[PBEsol] Ga2Ni5Pt in I4/mmm: lattice constant a = 5.098 Å, lattice constant c = 7.225 Å
[r2SCAN+rVV10] CdMgO2 in Pmmn, (001) face, film thickness 12.8 Å: ionization energy = 5.05 eV
[r2SCAN] Y2Ge2Bi in P4/mbm, Cd-for-Bi substitution, on 1 of 6 sublattice sites: lattice constant a = 7.640 Å, lattice constant c = 4.113 Å, mean distance from the doped site to its 4 nearest neighbours = 2.911 Å, change in volume per atom = -1.004 %
[SOGGA] MgZrRhCu in F-43m, neutral Cu-on-Mg antisite, 32-atom cell, from the pure elements (remark: doubtful: it includes the strain energy of another functional's geometry): formation energy = 0.89 eV
[r2SCAN] Mg3ZnGa4 in Immm, (100) surface, 6.0 Å film: mean distance to the nearest neighbour = 2.658 Å, distance between the film's outermost nuclei = 4.848 Å, shortest distance between two atoms = 2.573 Å
[optB88-vdW] Hf5Mo5Ge6 in P321, neutral Mo vacancy (14-fold site), 32-atom cell: density of states within about 0.4 eV of the Fermi level = 0.663 states/eV per atom
[PBEsol] GaAlCu2Br8 in C2: median energy of the optical transitions = 7.397 eV, energy of mixing from CuGaBr4 and CuAlBr4 in the I-4 structure = -0.067 meV/atom
[PBEsol] Ni4Pt in I4/m: volume = 11.4 Å³ per atom